Calculated properties

compound	space group	case	method	result
PbGa$_{4}$Zn$_{3}$Sr$_{2}$	P$\bar{4}$m2	uniaxially strained by +1.6% along [110], zero transverse strain	WC	electronic density of states near the Fermi level (within about 0.2 eV) 0.339 states/eV per atom
EuLi$_{2}$GeS$_{4}$	I$\bar{4}$2m	-	M05-2X	net magnetization 0.88 μB per atom
Au$_{4}$NbZn$_{3}$	P4/mmm	-	hybrid DFT (HSE06)	formation energy -0.22 eV per atom
ordered Al$_{0.5}$Ga$_{1.5}$O$_{3}$	R3	ε$_{biax}$ = +1% in the (0001) plane	GFN1-xTB (tight binding)	strain energy 1.947 meV atom⁻¹; half-trace of the in-plane stress tensor (compression negative) 2.949 GPa